DFT results

Sc<sub>2</sub>PtZn [No. 123] was studied in r2SCAN meta-GGA, where its states at the Fermi level per eV per atom of its element (Sc 3d) equals 0.67, its states at the Fermi level per eV per atom of its element (Pt 5d) equals 0.20 and its states at the Fermi level per eV per atom of its element (Zn 3d) equals 0.015. Within HSE06 hybrid DFT, K2BaV3F12 [C2/m] is found to have a calculated gap of one spin of 7.93 eV. Within r2SCAN meta-GGA, Sr3Zn3In2 [Cmcm] is found to have an elastic constant (C44) of 19.7 GPa, an elastic constant (C55) of 19.6 GPa and an elastic constant (C66) of 21.6 GPa. EuHI [No. 129] was studied in r²SCAN+rVV10, where its hole mass (in the ab plane) equals 24 m_e. HfTaNi<sub>4</sub> [No. 74] was studied in r2SCAN meta-GGA, where its permittivity at 633 nm (ε1) equals 12 and its permittivity at 633 nm (ε2) equals 13. Within r²SCAN+rVV10, the 155Gd Mössbauer effect in GdScBr<sub>6</sub> [No. 5] is found to have an isomer shift against a source in SmPd3 (Gd) of 0.52 mm/s, a quadrupole coupling (Gd) of 1.45 mm/s, a field gradient Vzz (Gd) of 3.30 ×10²¹ V/m² and a field gradient's asymmetry (Gd) of 0.39. ZnVSi<sub>2</sub>O<sub>6</sub> [No. 15] was studied in r²SCAN+U, where its mean spins with what they induce (V) equals 3 μB. Y8Pt [P-62m] was studied in r2SCAN meta-GGA, where its formation energy equals -0.3 eV per atom. MgAg<sub>3</sub>Au<sub>4</sub> [No. 139] was studied in r2SCAN meta-GGA, where its mean Bader basin volume (Mg) equals 5.7 Å³, its mean Bader basin volume (Ag) equals 16.6 Å³ and its mean Bader basin volume (Au) equals 20.8 Å³. Within r2SCAN meta-GGA, Sr<sub>2</sub>NiNpS<sub>5</sub> [No. 36] is found to have a formation energy of -1.8 eV per atom. Within r²SCAN+U, Mg<sub>6</sub>CrVO<sub>8</sub> [No. 123] is found to have a magnetic moment of 0.0 μB per atom. Within r2SCAN meta-GGA, Zr2RhIn [P4/mmm] is found to have an interband ε2 (0.5 eV) of 39, an interband ε2 (0.75 eV) of 40, an interband ε2 (1 eV) of 44, an interband ε2 (1.25 eV) of 34, an interband ε2 (1.5 eV) of 26 and an interband ε2 (2 eV) of 19. Within r2SCAN meta-GGA, MgNi<sub>11</sub> [No. 12] is found to have an elastic constant (C46) of -37.6 GPa. Within r²SCAN+rVV10, C<sub>6</sub>H<sub>12</sub>PON<sub>3</sub> [No. 160] is found to have a field gradient Vzz (P) of -0.36 ×10²¹ V/m², a field gradient's asymmetry (P) of 0.00, a field gradient Vzz (O) of 7.90 ×10²¹ V/m², a field gradient's asymmetry (O) of 0.00, a quadrupole coupling size (O) of 4.89 MHz and a highest NQR line (O) of 1.47 MHz. Within r2SCAN meta-GGA, Ni<sub>2</sub>Cu<sub>2</sub>Ga [No. 12] is found to have a shear modulus of 53.9 GPa, a Young's modulus of 147 GPa, a Poisson ratio of 0.36, a density of 9.15 g/cm³, a hydrostatic bulk modulus of 181 GPa and a universal anisotropy index of 3.3. Within HSE06 hybrid DFT, CaMg<sub>3</sub>Br<sub>8</sub> [No. 166] is found to have a calculated least direct gap of 5.37 eV, a calculated band gap with spin-orbit coupling of 5.23 eV and a calculated least direct gap with spin-orbit coupling of 5.23 eV.